According to r2SCAN+rVV10//rev-vdW-DF2, the elementary step cyclo[CH(CH3)CH2CH2CH2CH2]* → cyclo[C(CH3)CH2CH2CH2CH2]* + H* on the Ir(211) surface (remark: the same calculation in rev-vdW-DF2 missed its lab check) has an ETS − EIS, with the adsorbed reactant as initial state of 0.19 eV and a saddle-point energy with respect to the gaseous reactant of -0.89 eV.
According to r2SCAN+rVV10//rev-vdW-DF2, *RuO2 → *RuO + *O on Ru(0001) predosed with iodine to 5.9 atoms nm⁻² (slab area 1.02 × 10⁻¹⁴ cm² per cell) (remark: the same calculation in rev-vdW-DF2 missed its lab check on clean surfaces' barriers; the barrier may be too high, as the path starts above the reactants' lowest state) has an ETS − EIS, with the adsorbed reactant as initial state of 0.27 eV, a reverse barrier referenced to the products adsorbed separately of 0.96 eV and a coverage-induced shift of the transition-state energy from its clean-surface value, both relative to the gas phase of 1.23 eV.
At the RPBE//rev-vdW-DF2 level, cyclo[CH2CHCHCHCHCH]* decomposition to C6H6* and adsorbed atomic hydrogen on the (110) surface of molybdenum shows an ETS − EIS, with the adsorbed reactant as initial state of 0.11 eV.
According to RPBE//rev-vdW-DF2, the reaction OH* → H* + O* on Rh(111) precovered with 11.9 O per nm² (1.01 nm² cell) has an ETS − EIS, with the adsorbed reactant as initial state of 1.60 eV, a reverse barrier referenced to the products adsorbed separately of 0.96 eV and a coverage-induced shift of the transition-state energy from its clean-surface value, both relative to the gas phase of 1.36 eV.
At the r2SCAN+rVV10//rev-vdW-DF2 level, cyclo[C(CH2CH3)(SiI3)CHCHCHCH]* → cyclo[C(CH2CH3)(SiI2)CHCHCHCH]* + I* on Ru/Si-terminated CsCl-type RuSi(110) (remark: the same calculation in rev-vdW-DF2 missed its lab check) shows an ETS − EIS, with the adsorbed reactant as initial state of 0.49 eV and a saddle-point energy with respect to the gaseous reactant of -1.04 eV.
At the rev-vdW-DF2 level, Al(CH3)2ClF* → Al(CH3)2F* + Cl* on Al/Ir-terminated IrAl(110) (remark: this method missed its lab check; only an estimate, as no saddle converged) shows an ETS − EIS, with the adsorbed reactant as initial state of 0.50 eV.
At the RPBE//rev-vdW-DF2 level, the reaction cyclo[CH(Si)CHCHCHCH]* → (Cp)* + Si* on Si-terminated tetragonal MoSi2(112) shows an ETS − EIS, with the adsorbed reactant as initial state of 0.27 eV.
According to RPBE//rev-vdW-DF2, the reaction Cu(CF3C(O)CC(CF3)O)(hfac)* → Cu(hfac)* + CF3C(O)CC(CF3)O* on Al-terminated θ-CuAl2(001) (hfac: hexafluoroacetylacetonate) (remark: the saddle has no imaginary mode on a rigid slab; the surface itself rearranges; further bonds break past the saddle) has an ETS − EIS, with the adsorbed reactant as initial state of 0.33 eV.